Simulation summary

Within rev-vdW-DF2, the band of the symmetric C-H stretch of CH3 bonded to N (one mode per cell) at the reacting site after the step Si-H* + Hf(NEtMe)4 → Si-NEtMe* + HfH(NEtMe)3 on H-passivated Si(100)-2×1 surface made up of H–Si–Si–H dimers (1.2 nm² cell) (remark: not checked against measurements; the product may have lower forms) is found to have an out-of-plane IR intensity per cell of 14 km/mol.

Within rev-vdW-DF2, the band of the bend of OH bonded to Si (mixed with the motion of the slab's own bonds; the higher in wavenumber of 2 such; 3 modes per cell) at the reacting site before the step Mo(CO)6 → Mo(CO)5* + CO on SiO2(101) (α-cristobalite, 4.9 single silanols/nm²) (1.6 nm² cell) (remark: not checked against measurements) is found to have an out-of-plane IR intensity per cell of 50 km/mol.